{"compound": "K4ZnAs2", "space_group": "R-3m", "method": "LDA", "conduction-band effective mass [m₀]": 0.23}
{"compound": "GeBi3SbS7", "space_group": "P3m1", "method": "rVV10", "conduction-band effective mass [m₀]": 0.22}
{"compound": "HfTiO4", "space_group": "P-42_1m", "method": "r²SCAN", "remark": "doubtful", "conduction-band effective mass [m₀]": 3.57}
{"compound": "MgZnO2", "space_group": "P3m1", "method": "PBEsol", "conduction-band effective mass [m₀]": 0.27}
{"compound": "Ba2ZrGeO6", "space_group": "Amm2", "system": "on the lattice of Pb2ZrGeO6", "method": "optB86b-vdW", "conduction-band effective mass [m₀]": 0.41}
{"compound": "Mg4S3Te", "space_group": "Pm", "system": "+2.25% uniaxial strain along [010]", "method": "SCAN", "conduction-band effective mass [m₀]": 0.26}
{"compound": "Mg5Zn2O7", "space_group": "I4/mmm", "system": "-1.2% uniaxial strain along [001]", "method": "PBE", "conduction-band effective mass [m₀]": 0.30}
{"compound": "Ag3SnP7", "space_group": "P2_1/m", "system": "+2% biaxial strain in the (001) plane", "method": "PBEsol", "conduction-band effective mass [m₀]": 0.36}
{"compound": "orthorhombic SiSe2", "space_group": "Ibam", "system": "-0.75% biaxial strain in the (001) plane", "method": "PBEsol+D3", "remark": "doubtful: it relaxed to a cell whose proportions differ from the given one's by over 8%", "conduction-band effective mass [m₀]": 0.47}
{"compound": "3C-SiC", "space_group": "F-43m", "system": "+1.5% biaxial strain in the (001) plane", "method": "revPBE", "conduction-band effective mass [m₀]": 0.30, "observed": "unstrained SiC (zincblende, F-43m): electron mass 0.31 m_e"}
{"compound": "Mg2ZnPAs", "space_group": "P3m1", "method": "mBJ", "conduction-band effective mass [m₀]": 0.26}
{"compound": "Y2TaNbO8", "space_group": "Immm", "method": "PBE", "conduction-band effective mass [m₀]": 1.14}
{"compound": "Ge2TeSe", "space_group": "R3m", "system": "-1% biaxial strain in the (0001) plane", "method": "PBEsol", "conduction-band effective mass [m₀]": 0.41}
{"compound": "TiO2", "space_group": "P6_222", "method": "TPSS", "conduction-band effective mass [m₀]": 1.18, "observed": "TiO2 (anatase, I41/amd): electron mass 1 m_e (smallest effective mass, slightly oxygen-deficient)"}
{"compound": "YAlIn2N4", "space_group": "Pmm2", "method": "PBEsol", "conduction-band effective mass [m₀]": 0.09}
{"compound": "Ba2Ta2O7", "space_group": "Fd-3m", "method": "PBEsol", "conduction-band effective mass [m₀]": 0.80}